At the r2SCAN+rVV10 level, the HoS (100)/GaAs (110) interface shows a smallest cross-interface atomic separation of 2.87 Å and an interface dipole Δ of -2.38 eV.
At the r2SCAN+rVV10 level, Pb (001) bonded to CaO (001) (rock salt structure) (remark: this method failed a lab check: a work of adhesion's change between two substrates) shows a separation work of 0.420 J m-2, a min(W_sep, 2γ_metal) of 0.420 J m-2 and a θ_c of 95.7 °.
At the r2SCAN+rVV10 level, WSeS on HfNBr shows a binding energy per unit area of 15.7 meV/Å², an interface spacing of 3.51 Å and an interface dipole Δ of 0.0764 eV.
At the r2SCAN+rVV10 level, the Ni₂In₃ (011̄1)/MgB₂ (101̄0) interface, fit 3 shows an ideal work of separation (W_sep) of 2.20 J m-2, a smallest cross-interface atomic separation of 2.01 Å and a work function of Ni₂In₃ minus that of MgB₂ of -0.452 eV.
According to r2SCAN+rVV10, Fm-3m NdS(100) on I-42m Cu2CdSnTe4(001) (remark: this method failed a lab check: work of separation) has an ideal work of separation (W_sep) of 1.12 J m-2.
At the r2SCAN+rVV10 with HSE06 band edges level, a Fe (110)/ScAlN₂ (110) [wurtzite (10-10)] stack (remark: this method failed a lab check: a barrier's change between two metals on one substrate) shows a Schottky barrier to the conduction band of 1.81 eV and a Schottky barrier to the valence band of 2.40 eV.
At the r2SCAN+rVV10 level, the NdS (100)/Sr₂TiO₄ (001) interface shows a smallest cross-interface atomic separation of 2.37 Å and an interface dipole Δ of 1.38 eV.
According to r2SCAN+rVV10, the ScAlN₂ (010) [wurtzite (10-10)]/Ge (110) interface, fit 2 has an ideal work of separation (W_sep) of 1.66 J m-2, a smallest cross-interface atomic separation of 1.93 Å and an interface dipole Δ of -1.78 eV.
At the r2SCAN+rVV10 level, the Ti₃AlC₂ (0001)/InSb (111)B interface, fit 2 (remark: this method failed a lab check: work of separation) shows an ideal work of separation (W_sep) of 3.29 J m-2.
According to r2SCAN+rVV10, the VNi₃ (112)/YAg (111) interface has an ideal work of separation (W_sep) of 3.06 J m-2, a smallest cross-interface atomic separation of 2.56 Å and a work function of VNi₃ minus that of YAg of 1.67 eV.
At the r2SCAN+rVV10 level, the SnTe (100)/ZnO₂H₂ (101) interface shows an ideal work of separation (W_sep) of 0.350 J m-2, a smallest cross-interface atomic separation of 2.30 Å and an interface dipole Δ of 0.962 eV.
At the r2SCAN+rVV10 level, the body-centered cubic W (100)/polar orthorhombic ZrO₂ (100) interface (remark: this method failed a lab check: work of separation) shows an ideal work of separation (W_sep) of 2.78 J m-2.
At the r2SCAN+rVV10 with HSE06 band edges level, monolayer CdCl₂ stacked on monolayer ZrNBr (remark: this method failed a lab check: barrier for holes) shows a band offset VBM(ZrNBr) − VBM(CdCl₂) of 1.94 eV.
At the r2SCAN+rVV10 level, Ru(0001) on Na2O(111) (antifluorite structure) (remark: this method failed a lab check: a work of adhesion's change between two substrates) shows a separation work of 0.660 J m-2, a min(W_sep, 2γ_metal) of 0.662 J m-2 and a θ_c of 143 °.
According to r2SCAN+rVV10, the CuPN₂ (110)/WSe₂ (0001) interface, fit 2 has an ideal work of separation (W_sep) of 0.434 J m-2, a smallest cross-interface atomic separation of 2.69 Å and an interface dipole Δ of 0.434 eV.
According to dielectric-dependent PBE0, amorphous Al0.6Si0.4O1.7 on GaN (remark: a learned potential made the glass) has a calculated electronic band gap of the insulating layer of 8.14 eV.